DFT results

* InGaZnO4 (R3m) with Mn on 11.1% of the Ga sites (1.4×10²¹ cm⁻³), crystal with Ga and Zn in separate layers, periodic array of neutral dopants, at the undoped r2SCAN lattice, no spin-orbit coupling: HSE06 on r2SCAN geometries (remark: not checked against measurements) mean energy of the lowest minority-spin Mn d level in the conduction band (above the valence band edge) 5.70 eV, bottom of the lowest minority-spin Mn d level in the conduction band (above the valence band edge) 5.47 eV, top of the lowest minority-spin Mn d level in the conduction band (above the valence band edge) 5.96 eV, filling of the lowest minority-spin Mn d level in the conduction band 0.0 %, share on Mn of the lowest minority-spin Mn d level in the conduction band 74 %